Calculations on a thin (100)-oriented layer of ordered Hg₀.₅Zn₀.₅F₂ (thickness ≈ 10 Å, indexed as {110} in the underlying tetragonal cell, Cl substituted for the outermost F) with HSE06@PBE yield a calculated band gap of 2.00 eV. Calculations on a (001) film of MgO (about 8 Å thick, with Cd for the outermost Mg) with PBE+D3 yield a calculated band gap of 0.26 eV.